Compound; System; Functional; Remark; Result
free-standing ZrO2 slab (parent phase: polar orthorhombic Pca21, orientation: (110), cation layers: 8); polar along c, each face carrying 1 NH in place of 1 O per 37 Å²; r2SCAN+rVV10; not checked against measurements; "cation interlayer relaxation Δd_1,2 vs. bulk (counted from the surface inward, top and bottom averaged) -15.2 %; cation interlayer relaxation Δd_2,3 vs. bulk (counted from the surface inward, top and bottom averaged) 6.9 %; cation interlayer relaxation Δd_3,4 vs. bulk (counted from the surface inward, top and bottom averaged) -4.9 %; cation interlayer relaxation Δd_4,5 vs. bulk (counted from the surface inward, top and bottom averaged) 2.9 %"
unsupported 8-cation-layer HfO2 (100) slab cleaved from the tetragonal P42/nmc phase; orientation given for a 3.6 × 3.6 × 5.2 Å bulk cell, each surface carrying 4 adsorbed H2O per 37 Å²; r2SCAN+rVV10; "not checked against measurements; it may have no barrier to the lower form; some molecules are loosely bound and turn easily; sensitive to the arrangement of H; only metastable"; "relaxation of the metal-layer spacing d_1,2 compared with the bulk crystal (first layer on the side with the higher vacuum energy level) -10.9 %; relaxation of the metal-layer spacing d_2,3 compared with the bulk crystal (first layer on the side with the higher vacuum energy level) 7.9 %; relaxation of the metal-layer spacing d_3,4 compared with the bulk crystal (first layer on the side with the higher vacuum energy level) -3.6 %; relaxation of the metal-layer spacing d_4,5 compared with the bulk crystal (first layer on the side with the higher vacuum energy level) 4.0 %; relaxation of the metal-layer spacing d_5,6 compared with the bulk crystal (first layer on the side with the higher vacuum energy level) -5.5 %; relaxation of the metal-layer spacing d_6,7 compared with the bulk crystal (first layer on the side with the higher vacuum energy level) 11.6 %"